Q: What does r2SCAN meta-GGA give for Ba2InAlO5 (P63/mmc)?
A: The electron effective mass m* is 0.49 m_0.

Task: estimate the r2SCAN meta-GGA result for WFeNiIr (I-4m2).
Answer: local magnetic moment on W -0.23 μB, local magnetic moment on Fe 2.78 μB, local magnetic moment on Ni 0.18 μB and local magnetic moment on Ir 0.13 μB